We ran HSE06 on the (100) surface of CaAg2Zn2 (I4/mmm) (6.2 Å film) (remark: doubtful) and found that its E_vac − E_F is 3.59 eV. We ran r2SCAN+D3(BJ) on a 2D sheet of TaTe₆Zr₂ (C2/m, #12) (1L) and found that its E_vac − E_F is 4.70 eV. When NbSbTi(100) surface (I4mm, #107) (8.8 Å thick layer) is calculated with PBEsol, the E_vac − E_F is 3.80 eV. When the (010) surface of LaPdCuSn2 (P21/m) (8.9 Å film) is calculated with mBEEF, the E_vac − E_F is 4.16 eV.